Calculations on Mo4Co3 (space group P6/mmm) with r2SCAN yield a number of electrons in occupied 4d states per Mo atom of 5.3, a Mo 4d-band center vs. EF (occupied states) of -2.75 eV, a number of electrons in occupied 3d states per Co atom of 7.7 and a Co 3d-band center vs. EF (occupied states) of -2.78 eV. Calculations on TlPuBr₅ (space group C2/c, #15) with r2SCAN+U yield a number of electrons in occupied 6s states per Tl atom of 2.0, a thallium 6s band centre (filled states only, valence band top at zero) of -3.30 eV, a number of electrons in occupied 6p states per Tl atom of 0.7, a number of electrons in occupied 6d states per Pu atom of 2.3, a number of electrons in occupied 5f states per Pu atom of 4.9 and a plutonium 5f band centre (filled states only, valence band top at zero) of -1.91 eV.